DFT results

At the r2SCAN+U level, BeNiPdO4 (Imma, #74) shows a formation enthalpy of -1.39 eV per atom.
At the r2SCAN meta-GGA level, Hf8Bi (I4/mmm, #139) shows a formation enthalpy of -0.05 eV per atom.
At the r2SCAN meta-GGA level, MgCoCrS4 (Imma, #74) shows a formation enthalpy of -0.99 eV per atom.
At the r2SCAN meta-GGA level, Sr3Ga2Ge4 (C2/m, #12) shows a formation enthalpy of -0.59 eV per atom.
According to r2SCAN meta-GGA, Pt5HgP (P4/mmm) has a formation enthalpy of -0.25 eV per atom.
At the r2SCAN meta-GGA level, Gd3Ru4Ge13 (Pm-3n, #223) shows a formation enthalpy of -0.41 eV per atom.
At the r2SCAN meta-GGA level, BaCaAl4O8 (P-31m, #162) shows a formation enthalpy of -3.33 eV per atom.
According to r2SCAN meta-GGA, Na3LiSn2O6 (C2/m, #12) has a formation enthalpy of -1.97 eV per atom.
According to r2SCAN meta-GGA, Cs4CaCd3F12 (Im-3m) has a formation enthalpy of -2.98 eV per atom.
According to r2SCAN meta-GGA, GaPO2S2 (P1) has a formation enthalpy of -1.34 eV per atom.
At the r2SCAN meta-GGA level, TiIrGe (Ima2) shows a formation enthalpy of -0.77 eV per atom.
At the r2SCAN+rVV10 level, SrLuCuTe3 (Cmcm, #63) shows a formation enthalpy of -1.36 eV per atom.
At the r2SCAN meta-GGA level, Ca2CuNSe (P4/mmm, #123) shows a formation enthalpy of -1.24 eV per atom.
At the r2SCAN meta-GGA level, LiPuN2 (I4_1/amd, #141) shows a formation enthalpy of -1.10 eV per atom.
According to r2SCAN+rVV10, Sc3C2 (R-3m, #166) has a formation enthalpy of -0.59 eV per atom.
According to r2SCAN+rVV10, Y3RuSe (P2_1/m, #11) has a formation enthalpy of -0.91 eV per atom.
At the r2SCAN meta-GGA level, Ti2Cu4Zn3 (P-3m1, #164) shows a formation enthalpy of -0.14 eV per atom.
At the r2SCAN+U level, Ca2NiNb2O8 (C2/c, #15) shows a formation enthalpy of -2.86 eV per atom.
According to r2SCAN meta-GGA, Ba2Mg3ZnSn4 (P-4m2) has a formation enthalpy of -0.51 eV per atom.
According to r2SCAN meta-GGA, ZrV4S8 (P63/mmc) has a formation enthalpy of -1.26 eV per atom.
At the r2SCAN meta-GGA level, Na3Sc3HfO8 (R-3m, #166) shows a formation enthalpy of -3.21 eV per atom.
According to r2SCAN+rVV10, γ-NH4Br (P4/nmm, #129) has a formation enthalpy of -0.60 eV per atom. Experimentally, NH4Br (solid, Pm-3m) has a formation enthalpy of -270.8 kJ/mol (298 K).
At the r2SCAN+rVV10 level, Ti3TeSe6 (P-3m1, #164) shows a formation enthalpy of -1.08 eV per atom.
At the r2SCAN meta-GGA level, Mn2NiPtSb2 (R3m, #160) shows a formation enthalpy of -0.48 eV per atom.